Computed values

formula	functional	remark	thermochemical threshold energy at 0 K [eV]
gas-phase dissociative electron attachment e⁻ + SiMe3F → SiMe2F⁻ + CH3	ωB97M-V//ωB97X-D3(BJ)	not checked against measurements	2.90